Hf2Zn2Sn (Cmmm, orthorhombic) by r2SCAN meta-GGA => C44 46.7 GPa, C55 85.4 GPa, C66 86.3 GPa
MgNbGa2 (P4/mmm, tetragonal) by r2SCAN meta-GGA => C11 170 GPa, C12 67.8 GPa, C13 80.6 GPa, C33 190 GPa, C44 74.6 GPa, C66 69.5 GPa
MgCoNiIn (F-43m, cubic) by r2SCAN meta-GGA => C11 155 GPa, C12 84.4 GPa, C44 92.8 GPa
C6H12Li2O12S2 (P-1, triclinic) by r2SCAN+rVV10 => C45 3.5 GPa, C46 -0.5 GPa, C56 -1.7 GPa
Ta3W(PO4)6 (R3, rhombohedral) by r2SCAN+U => C15 -3.2 GPa
Y6PTe3S2 (C2/m) by r2SCAN+rVV10 => C46 24.0 GPa
Zr5RuSb3 (P63/mcm, hexagonal) by r2SCAN meta-GGA => C11 187 GPa, C12 108 GPa, C13 66.3 GPa, C33 210 GPa, C44 28.3 GPa
SrNiHfS3 (P21/m, monoclinic) by r2SCAN meta-GGA => C44 38.4 GPa, C55 37.4 GPa, C66 63.8 GPa, C15 -7.6 GPa, C25 -0.6 GPa, C35 9.1 GPa
Ni3Ir (Cmmm, orthorhombic) by r2SCAN meta-GGA => C44 164 GPa, C55 86.0 GPa, C66 165 GPa
CaYCu2 (Amm2) by r2SCAN meta-GGA => C44 22.3 GPa, C55 28.4 GPa, C66 24.0 GPa
Sc3Fe (Cmcm, orthorhombic) by r2SCAN meta-GGA => C44 28.3 GPa, C55 40.2 GPa, C66 46.6 GPa
SrSc2Te4 (Cmcm, orthorhombic) by r2SCAN+rVV10 => C44 16.2 GPa, C55 27.3 GPa, C66 38.4 GPa